Calculated properties

Crystal; Case; Theory; Remark; Result
CH3OH* → CH3* + OH* on the Rh(111) surface with 1.9 (Cp) nm⁻² preadsorbed; 1.57 nm² surface supercell; harmonic transition-state theory on optB88-vdW//rev-vdW-DF2; "the same calculation in rev-vdW-DF2 missed its lab check on clean surfaces' barriers; a lower path, on which other bonds change too, may exist"; "log10(k_1/s⁻¹), forward step, T = 200 °C -8.5; log10(k_1/s⁻¹), forward step, T = 300 °C -4.9; log10(k_1/s⁻¹), forward step, T = 400 °C -2.4; log10 of the backward rate constant in site⁻¹ s⁻¹ at 300 °C and unit coverages -6.2; log10 of the reactive sticking probability at 300 °C, assuming no blocking by the layer -15.0"
the reaction O3* → O2* + O* on Ir(211) precovered with 9.1 O per nm²; 1.09 nm² cell; harmonic transition-state theory on r2SCAN+rVV10//rev-vdW-DF2; "the same calculation in rev-vdW-DF2 missed its lab check on clean surfaces' barriers; the layer rearranges into a higher form than its reference, and a lower one may exist; an adsorbed state may be short-lived; it may split as it lands; the layer has a lower arrangement that the search missed; the search may have missed a lower arrangement of the layer; no saddle, as the path falls straight to the products"; "log10(k_1/s⁻¹), forward step, T = 200 °C 10.0; log10(k_1/s⁻¹), forward step, T = 300 °C 10.4; log10(k_1/s⁻¹), forward step, T = 400 °C 10.7"
Ru(dmpd)2* → Ru(CH3C(CH)CHC(CH2)CH3)(dmpd)* + H* on Ru(0001) + 7.5 NH/nm²; 1.59 nm² cell, dmpd: 2,4-dimethylpentadienyl; harmonic transition-state theory on RPBE//rev-vdW-DF2; "the layer has a lower arrangement that the search missed; may be too fast, as any rise to the separated fragments isn't counted; the reactant is unbound in this method, so this means little"; "log10(k_1/s⁻¹), forward step, T = 200 °C -5.7; log10(k_1/s⁻¹), forward step, T = 300 °C -2.5; log10(k_1/s⁻¹), forward step, T = 400 °C -0.2"
reaction Mo((CH3)3CN)2(N(CH3)2)2* → Mo((CH3)3CN)2(CH3NCH2)(N(CH3)2)* + H* on Mo(321) precovered with 5.4 Al per nm²; 1.67 nm² surface supercell; harmonic transition-state theory on optB88-vdW//rev-vdW-DF2; "the same calculation in rev-vdW-DF2 missed its lab check on clean surfaces' barriers; may be too fast, as any rise to the separated fragments isn't counted"; "log10(k_1/s⁻¹), forward step, T = 200 °C 8.9; log10(k_1/s⁻¹), forward step, T = 300 °C 9.7; log10(k_1/s⁻¹), forward step, T = 400 °C 10.3; common logarithm of the reaction probability per molecule striking the surface from the gas at 300 °C 0.0"